Simulation summary

crystal & space group & system & method & result \\
\hline
TlSe-type TlInTe$_2$ & - & ε$_{biax}$ = -1% in the (100) plane & GGA-PBEsol & strain energy 1.198 meV per atom; average in-plane stress (σ$_{xx}$ + σ$_{yy}$)/2 (tensile > 0) -0.603 GPa \\
Hf2 O8 Si1 Ti1 & No. 35 & ε$_{biax}$ = -2% in the (001) plane & GLLB-SC & directional harmonic mean hole mass ⟨1/m$_h$*⟩⁻¹ 2.445 mₑ \\